Within PET-OMat-S (machine-learned potential), neutral antisite Ga on the P sublattice in GaP (space group R-3m) (28-atom cell, Ga-rich) is found to have a formation energy of 1.0 eV.
A neutral vacant O site (next to 2 Al) in Pb<sub>2</sub>AlNbO<sub>6</sub> (space group P4/mmm) (30-atom cell, from the pure elements) was studied in PW91 (remark: doubtful: it includes the strain energy of another functional's geometry), where its formation energy equals 4.9 eV.
Neutral N in an interstitial position in Hf<sub>2</sub>TiC<sub>3</sub> (space group P-3m1) (24-atom cell, from the pure elements) was studied in WC (remark: doubtful: it includes the strain energy of another functional's geometry), where its formation energy equals 2.7 eV.
Within GGA-PBEsol, a neutral Si self-interstitial in Zn<sub>2</sub>SiO<sub>4</sub> (space group I-42d) (28-atom cell, from the pure elements) is found to have a formation energy of 4.0 eV.
A neutral vacant Cu site in CuRh<sub>2</sub>S<sub>4</sub> (space group I4<sub>1</sub>/amd) (28-atom cell, from the pure elements) was studied in PW91 (remark: doubtful: it includes the strain energy of another functional's geometry), where its formation energy equals 1.3 eV.
A neutral vacant Ge site (site 1 of 15) in Ge<sub>15</sub>Si (space group Pm) (32-atom cell, Si-rich) was studied in MACE-MPA-0 (machine-learned potential), where its formation energy equals 1.9 eV.
Within LDA, a neutral vacant Al site in In<sub>2</sub>AlAs<sub>2</sub>Sb (space group Imm2) (30-atom cell, from the pure elements) (remark: doubtful: it includes the strain energy of another functional's geometry) is found to have a formation energy of 3.3 eV.
A neutral vacant Zn site (site 2 of 3) in MgHgZn<sub>3</sub>S<sub>5</sub> (space group Cm) (30-atom cell, from the pure elements) was studied in GGA-PBE, where its formation energy equals 4.1 eV.
A neutral Ga vacancy (site 7 of 8) in Ga8Se7S (space group P1) (32-atom cell, from the pure elements) was studied in PET-OMat-S+D3(BJ) (machine-learned potential), where its formation energy equals 2.2 eV.
Within PBE+D3(BJ), a neutral Hf-on-Ti antisite in HfTiSe2Te2 (space group P3m1) (24-atom cell, from the pure elements) is found to have a formation energy of -0.5 eV.
Within PW91, a neutral vacant Ge site in Ge<sub>3</sub>As<sub>4</sub> (space group P-43m) (28-atom cell, Ge-rich) (remark: doubtful: it includes the strain energy of another functional's geometry) is found to have a formation energy of 0.6 eV.
A neutral F self-interstitial in cubic SrF<sub>2</sub> (space group Fm-3m) (24-atom cell, F-rich) was studied in GGA-PBEsol, where its formation energy equals 0.7 eV.
Within PET-OMat-S (machine-learned potential), neutral B in an interstitial position in Ti<sub>2</sub>HfCN<sub>2</sub> (space group P3m1) (24-atom cell, from the pure elements) is found to have a formation energy of 3.0 eV.
Within MACE-MPA-0 (machine-learned potential), neutral antisite Ga on the In sublattice in In<sub>2</sub>GaAlO<sub>6</sub> (space group P-6m2) (30-atom cell, from the pure elements) is found to have a formation energy of -0.4 eV.
Within GGA-PBEsol, a neutral vacant Ga site in GaAlS<sub>3</sub> (space group R3c) (40-atom cell, from the pure elements) is found to have a formation energy of 4.7 eV.
Within PBE+D3(BJ), a neutral potassium vacancy (V_K) in potassium hexafluorobismuthate (space group Ia-3) (32-site supercell, all Δμ = 0 relative to the elemental phases) (remark: doubtful: it includes the strain energy of another functional's geometry) is found to have a formation energy of 8.1 eV.